Computed values

According to DFT-r2SCAN, an O atom (bonded to 2 In and 1 Zn; 3.29 Å from the defect) at interstitial H (charge -1; as H on metal; nearest metals In at 1.9 Å, In at 2.1 Å, In at 3.6 Å, In at 3.7 Å and In at 3.8 Å) in non-crystalline In-Zn oxide of metal composition In:Zn = 2:1 (remark: not checked against measurements; a learned potential made the glass; usually not the lowest form at this charge; without the cell's charged background, about 0.2 eV higher per unit of positive charge; with the core hole its sign may differ) has an initial-state O 1s core-level binding energy shift relative to the O average in the defect-free film of -0.53 eV and a defect-induced initial-state shift in the O 1s binding energy of the same atom of -0.09 eV.

According to DFT-r2SCAN, an O atom (bonded to 3 Ga; 2.48 Å from the defect) at interstitial H (charge -1; as H on metal; nearest metals Ga at 1.6 Å, Ga at 1.7 Å, Ga at 2.5 Å, Ga at 2.6 Å and Ga at 3.2 Å) in amorphous Ga2O3 (remark: not checked against measurements; a learned potential made the glass; usually not the lowest form at this charge; without the cell's charged background, about 0.2 eV higher per unit of positive charge; with the core hole its sign may differ) has an initial-state O 1s core-level binding energy shift relative to the O average in the defect-free film of -0.12 eV and a defect-induced initial-state shift in the O 1s binding energy of the same atom of -0.13 eV.

At the DFT-r2SCAN level, an O atom (bonded to 3 In; 2.70 Å from the defect) at interstitial H (charge +1; as a hydroxyl; nearest metals Zn at 2.4 Å, In at 2.8 Å, Zn at 2.8 Å, Zn at 2.8 Å and In at 2.9 Å) in non-crystalline In-Zn oxide of metal composition In:Zn = 1:5 (remark: not checked against measurements; a learned potential made the glass; includes a lasting rearrangement of the glass; without the cell's charged background, about 0.2 eV higher per unit of positive charge; with the core hole its sign may differ) shows an initial-state O 1s core-level binding energy shift relative to the O average in the defect-free film of -0.14 eV and a defect-induced initial-state shift in the O 1s binding energy of the same atom of -0.46 eV.

At the DFT-r2SCAN level, an O atom (bonded to 2 In and 1 Ga; 2.02 Å from the defect) at an O vacancy (charge +2; the missing O was bonded to 4 In; nearest metals In at 2.1 Å, In at 2.2 Å, In at 2.5 Å, In at 2.7 Å and Ga at 3.7 Å) in amorphous In-Ga oxide (In:Ga = 1:1) (remark: not checked against measurements; a learned potential made the glass; without the cell's charged background, about 0.2 eV higher per unit of positive charge; with the core hole its sign may differ) shows an initial-state O 1s core-level binding energy shift relative to the O average in the defect-free film of -0.55 eV and a defect-induced initial-state shift in the O 1s binding energy of the same atom of -0.17 eV.

According to DFT-r2SCAN, an O atom (bonded to 1 In and 3 Zn; 3.10 Å from the defect) at an O vacancy holding two H (charge 0; as two H on metals; the missing O was bonded to 4 Zn; nearest metals Zn at 1.9 Å, Zn at 2.0 Å, Zn at 2.1 Å, Zn at 2.1 Å and Zn at 3.7 Å) in amorphous In-Ga-Zn-O (In:Ga:Zn = 1:1:4) (remark: not checked against measurements; a learned potential made the glass; includes a lasting rearrangement of the glass; with the core hole its sign may differ) has an initial-state O 1s core-level binding energy shift relative to the O average in the defect-free film of -0.22 eV and a defect-induced initial-state shift in the O 1s binding energy of the same atom of -0.08 eV.

At the DFT-r2SCAN level, an O atom (bonded to 2 In and 1 Ga; 3.25 Å from the defect) at an O vacancy holding one H (charge +1; as H on metal; the missing O was bonded to 2 In and 1 Zn; nearest metals Zn at 1.8 Å, In at 2.1 Å, In at 2.1 Å, Ga at 3.3 Å and Zn at 3.5 Å) in amorphous phase of InGaZnO4 (3 K/ps quench) (remark: not checked against measurements; a learned potential made the glass; without the cell's charged background, about 0.2 eV higher per unit of positive charge; with the core hole its sign may differ) shows an initial-state O 1s core-level binding energy shift relative to the O average in the defect-free film of 0.04 eV and a defect-induced initial-state shift in the O 1s binding energy of the same atom of 0.00 eV.

At the DFT-r2SCAN level, an O atom (bonded to 2 In, 1 Ga and 1 Zn; 3.90 Å from the defect) at an O vacancy holding one H (charge -1; as H on metal; the missing O was bonded to 3 In and 1 Zn; nearest metals In at 1.7 Å, Zn at 2.1 Å, In at 2.5 Å, In at 2.6 Å and In at 3.4 Å) in amorphous In-Ga-Zn-O (In:Ga:Zn = 5:1:3) (remark: not checked against measurements; a learned potential made the glass; it may ionize in a larger cell; metals trap two of the electrons, and in HSE06 such forms are almost never as stable as charge +1; without the cell's charged background, about 0.2 eV higher per unit of positive charge; with the core hole its sign may differ) shows an initial-state O 1s core-level binding energy shift relative to the O average in the defect-free film of 0.21 eV and a defect-induced initial-state shift in the O 1s binding energy of the same atom of 0.25 eV.

At the DFT-r2SCAN level, an O atom (bonded to 1 In and 2 Ga; 3.91 Å from the defect) at an O vacancy holding one H (charge -1; as H on metal; the missing O was bonded to 1 In and 2 Ga; nearest metals Ga at 1.8 Å, Ga at 1.8 Å, In at 2.1 Å, Ga at 3.6 Å and Ga at 3.6 Å) in amorphous In-Ga-Zn oxide (In:Ga:Zn = 2:3:1) (remark: not checked against measurements; a learned potential made the glass; it may ionize in a larger cell; metals trap two of the electrons, and in HSE06 such forms are almost never as stable as charge +1; without the cell's charged background, about 0.2 eV higher per unit of positive charge; with the core hole its sign may differ) shows an initial-state O 1s core-level binding energy shift relative to the O average in the defect-free film of -0.50 eV and a defect-induced initial-state shift in the O 1s binding energy of the same atom of -0.02 eV.

At the DFT-r2SCAN level, an O atom (bonded to 3 In and 1 Ga; 2.72 Å from the defect) at interstitial H (charge -1; as H on metal; nearest metals Ga at 1.8 Å, In at 2.0 Å, Zn at 2.4 Å, In at 2.5 Å and Ga at 2.8 Å) in amorphous In-Ga-Zn-O (In:Ga:Zn = 3:2:1) (remark: not checked against measurements; a learned potential made the glass; usually not the lowest form at this charge; includes a lasting rearrangement of the glass; without the cell's charged background, about 0.2 eV higher per unit of positive charge; with the core hole its sign may differ) shows an initial-state O 1s core-level binding energy shift relative to the O average in the defect-free film of 0.03 eV and a defect-induced initial-state shift in the O 1s binding energy of the same atom of -0.28 eV.

According to DFT-r2SCAN, an O atom (bonded to 4 In; 3.12 Å from the defect) at an O vacancy (charge 0; the missing O was bonded to 1 In, 1 Ga and 1 Zn; nearest metals Zn at 1.5 Å, Ga at 1.7 Å, In at 2.1 Å, Ga at 2.9 Å and Zn at 3.5 Å) in amorphous In-Ga-Zn-O (In:Ga:Zn = 2:1:1) (remark: not checked against measurements; a learned potential made the glass; with the core hole its sign may differ) has an initial-state O 1s core-level binding energy shift relative to the O average in the defect-free film of -0.46 eV and a defect-induced initial-state shift in the O 1s binding energy of the same atom of -0.06 eV.

At the DFT-r2SCAN level, an O atom (bonded to 1 Ga and 3 Zn; 2.92 Å from the defect) at an O vacancy (charge 0; the missing O was bonded to 4 Zn; nearest metals Zn at 1.5 Å, Zn at 1.5 Å, Zn at 1.8 Å, Ga at 2.9 Å and Zn at 3.0 Å) in non-crystalline Ga-Zn oxide of metal composition Ga:Zn = 1:2 (remark: not checked against measurements; a learned potential made the glass; with the core hole its sign may differ) shows an initial-state O 1s core-level binding energy shift relative to the O average in the defect-free film of 0.33 eV and a defect-induced initial-state shift in the O 1s binding energy of the same atom of 0.16 eV.

At the DFT-r2SCAN level, an O atom (bonded to 2 In and 1 Zn; 2.97 Å from the defect) at interstitial H (charge +1; as a hydroxyl; nearest metals Ga at 2.4 Å, In at 2.7 Å, Ga at 2.8 Å, In at 2.8 Å and In at 2.8 Å) in amorphous In-Ga-Zn-O (In:Ga:Zn = 4:2:3) (remark: not checked against measurements; a learned potential made the glass; without the cell's charged background, about 0.2 eV higher per unit of positive charge; with the core hole its sign may differ) shows an initial-state O 1s core-level binding energy shift relative to the O average in the defect-free film of -0.20 eV and a defect-induced initial-state shift in the O 1s binding energy of the same atom of 0.21 eV.